DFT results

At the r²SCAN level, La₂Pt₂In (P4/mbm, #127) shows a CIELAB lightness L* of 73, a redness (a*) of 2, a CIELAB b* (+ yellow, − blue) of 2 and a C* (CIELAB color) of 3.
According to r²SCAN, AgZn4Al (F-43m) has a CIELAB lightness L* of 92, a redness (a*) of -2, a CIELAB b* (+ yellow, − blue) of 0.00 and a C* (CIELAB color) of 2.
According to r²SCAN, Mg₂NiPdGa₄ (Amm2, #38) has a CIELAB lightness L* of 79, a redness (a*) of 3, a CIELAB b* (+ yellow, − blue) of -2 and a C* (CIELAB color) of 3.
According to r²SCAN, Ni₅Ga₆ (Immm, #71) has a CIELAB lightness L* of 75, a redness (a*) of -4, a CIELAB b* (+ yellow, − blue) of 9 and a C* (CIELAB color) of 10.
According to r²SCAN, Zr3BBi (Cmcm) has a CIELAB lightness L* of 74, a redness (a*) of 3, a CIELAB b* (+ yellow, − blue) of 2 and a C* (CIELAB color) of 4.
According to r²SCAN, La₃MgGa₂ (P3̄m1, #164) has a CIELAB lightness L* of 83, a redness (a*) of -2, a CIELAB b* (+ yellow, − blue) of 1 and a C* (CIELAB color) of 2.
At the r²SCAN level, Ho₂Ni₃Si₅ (Ibam, #72) shows a CIELAB lightness L* of 75, a redness (a*) of 0.00, a CIELAB b* (+ yellow, − blue) of 0.00 and a C* (CIELAB color) of 0.00.
According to r²SCAN, Sc2NiIn2Sn4 (Cmmm) has a CIELAB lightness L* of 79, a redness (a*) of 0.00, a CIELAB b* (+ yellow, − blue) of -3 and a C* (CIELAB color) of 3.
At the r²SCAN level, Nb₃Mn₂Fe (P4/mmm, #123) shows a CIELAB lightness L* of 83, a redness (a*) of 0.00, a CIELAB b* (+ yellow, − blue) of 1 and a C* (CIELAB color) of 1.
At the r²SCAN level, Fe3Ga2 (R-3m) shows a CIELAB lightness L* of 81, a redness (a*) of -2, a CIELAB b* (+ yellow, − blue) of 4 and a C* (CIELAB color) of 5.
At the r²SCAN level, ZrBe₅ (P6/mmm, #191) shows a CIELAB lightness L* of 75, a redness (a*) of 1, a CIELAB b* (+ yellow, − blue) of 1 and a C* (CIELAB color) of 1.
At the r²SCAN level, Ti₂InB₂ (Cmmm, #65) shows a CIELAB lightness L* of 74, a redness (a*) of 2, a CIELAB b* (+ yellow, − blue) of 0.00 and a C* (CIELAB color) of 2.
According to r²SCAN, Sr₃Mg₄Ag₄ (Immm, #71) has a CIELAB lightness L* of 87, a redness (a*) of 4, a CIELAB b* (+ yellow, − blue) of 2 and a C* (CIELAB color) of 5.
At the r²SCAN level, Zr₃Pd₃ZnIn₂ (Amm2, #38) shows a CIELAB lightness L* of 80, a redness (a*) of -1, a CIELAB b* (+ yellow, − blue) of 5 and a C* (CIELAB color) of 5.
According to r²SCAN, Sr2Ag4Ga3Sn (P-4m2) has a CIELAB lightness L* of 86, a redness (a*) of -1, a CIELAB b* (+ yellow, − blue) of 8 and a C* (CIELAB color) of 8.
At the r2SCAN+rVV10 level, In3SnBi4 (C2/m) shows a CIELAB lightness L* of 89, a redness (a*) of -1, a CIELAB b* (+ yellow, − blue) of 2 and a C* (CIELAB color) of 2.
According to r²SCAN, Zr3TiRh4 (P4/mmm) has a CIELAB lightness L* of 75, a redness (a*) of 3, a CIELAB b* (+ yellow, − blue) of 4 and a C* (CIELAB color) of 5.
According to r²SCAN, Sc₄Pd₂AuIn (R3̄m, #166) has a CIELAB lightness L* of 68, a redness (a*) of 2, a CIELAB b* (+ yellow, − blue) of 7 and a C* (CIELAB color) of 7.
At the r²SCAN level, Nb₃Mn (Fm3̄m, #225) shows a CIELAB lightness L* of 86, a redness (a*) of -2, a CIELAB b* (+ yellow, − blue) of 9 and a C* (CIELAB color) of 9.
At the r²SCAN level, Pd6Zn2Si (P-62m) shows a CIELAB lightness L* of 82, a redness (a*) of 0.00, a CIELAB b* (+ yellow, − blue) of 9 and a C* (CIELAB color) of 9.
At the r²SCAN level, La₂Pd₃AgSi₄ (P4̄m2, #115) shows a CIELAB lightness L* of 74, a redness (a*) of 3, a CIELAB b* (+ yellow, − blue) of 3 and a C* (CIELAB color) of 4.
At the r²SCAN level, Fe6CoRh (P4/mmm) shows a CIELAB lightness L* of 81, a redness (a*) of -1, a CIELAB b* (+ yellow, − blue) of 5 and a C* (CIELAB color) of 5.
According to r²SCAN, Ni₂CuGa₂ (P4/mbm, #127) has a CIELAB lightness L* of 75, a redness (a*) of -3, a CIELAB b* (+ yellow, − blue) of -2 and a C* (CIELAB color) of 3.
At the r²SCAN level, CoPd₄Pt₅ (P4/mmm, #123) shows a CIELAB lightness L* of 88, a redness (a*) of 1, a CIELAB b* (+ yellow, − blue) of 4 and a C* (CIELAB color) of 4.